DFT results

* adsorbate-free Co(0001), Co atom (in C10H8Co; bonded to 10 C, and to Co of the surface) of reacted CoCp2 (split into C10H8Co (on Co) and 2 × H (on Co)), coverage 1.19 per nm²: RPBE ΔSCF on r2SCAN+rVV10 geometries (remark: its lab check passed, but had no case like this; its calibration, in a metal, may not carry over; other products may be lower; less sure for a transition metal in a compound) Co 2p3/2 core-level binding energy relative to E_F (calibrated against one experimental peak) 779.48 eV